Calculated properties

crystal  case  functional  remark  initial-state O 1s binding-energy shift (relative to its element's mean in the defect-free film) [eV]  initial-state O 1s binding-energy shift (relative to the same atom without the defect) [eV]
a-In-Zn-O (cation ratio In:Zn = 2:1)  O atom (neighbours In at 2.04 Å (which has 4 O), In at 2.11 Å (5 O), In at 2.30 Å (5 O), In at 2.35 Å (6 O); 2.62 Å from the defect) at an O vacancy holding one H (charge +1; as H on metal; the missing O was bonded to 3 In and 1 Zn; nearest metals In at 1.9 Å, In at 2.3 Å, In at 2.3 Å, Zn at 2.7 Å and In at 3.3 Å)  r2SCAN  not checked against measurements; a learned potential made the glass; without the cell's charged background, about 0.2 eV higher per unit of positive charge; with the core hole its sign may differ  0.21  0.30